Simulation summary

According to PBEsol ΔSCF on r2SCAN+rVV10 geometries, a surface Cu atom (bonded to H and 9 Cu, and to Ge of the adsorbate; 0.1 Å above the adsorbate-free surface's top heavy atom; one of 2 alike) beside reacted Ge2H6 (split into Ge2H5 (on Cu) and H (on Cu)) on Cu(111) (clean surface) (adsorption density 1.14 nm⁻²) (remark: its lab check passed, but had no case like this; other products may be lower) has a Cu 2p3/2 BE (vs. EF, one-point calibration to experiment) of 932.99 eV and a Cu 2p3/2 core-level shift with respect to the substrate line of 0.18 eV. According to ωB97X-D3(BJ), gaseous TeMe(SiH3)⁻ (doublet, in loosely held pieces, anion of: methyl(silyl)tellurium) has a zero-point energy correction of 1.533 eV.